compound & case & theory & remark & ground-state C partial charge from intrinsic atomic orbitals [e] \\
\hline
SiO2 on the polar faces of 4H-SiC & C atom (bonded to 1 H at 1.08 Å and 3 Si at 1.86 to 1.87 Å; bonded to the added H; 3.9 Å into the 4H-SiC from the interface at the Si face (0001) of 4H-SiC) at a Si vacancy with added 4 H (charge 0; 3.2 Å into the 4H-SiC from the interface at the Si face (0001) of 4H-SiC) in a stack & HSE06 & one small model of the interface & -0.99 \\
HfO2/SiO2 on Si(001) & added C atom (bonded to 3 H at 1.08 to 1.09 Å and 1 Si at 1.86 Å; 0.3 Å into the amorphous SiO2 from the Si/SiO2 interface at the channel's upper face) at a Si dangling bond (backed by two Si and one O) with added CH3 (charge 0; 0.2 Å into the amorphous SiO2 from the Si/SiO2 interface at the channel's upper face) in a stack & HSE06 & one small model of the interface & -0.77 \\
a-HfO$_2$-coated a-InGa$_3$Zn$_2$O$_8$ & added C atom (bonded to 1 O at 1.20 Å and 1 Zn at 2.02 Å with an angle of 141°; 0.5 Å into the amorphous InGa3Zn2O8 from the interface) at C on O's site with added H (charge +4; spin moment 1 μB; 1.0 Å into the amorphous InGa3Zn2O8 from the interface) in a stack & HSE06 & one small model of the interface; includes a wider rearrangement of the stack; atoms move off their sites; a lower structure may be missing & -0.13 \\